{"compound": "LaCoSi2", "space_group": "Cmcm", "system": "(110) surface", "method": "r2SCAN meta-GGA", "remark": "on (110), with the saddle 0.05 eV below the gas", "r2SCAN NH3(g) dissociative chemisorption barrier [eV]": 0.00}
{"compound": "Al4Mg2B2O11", "space_group": "C2/c, #15", "method": "r2SCAN meta-GGA", "formation energy from the elements [eV atom⁻¹]": -3.0}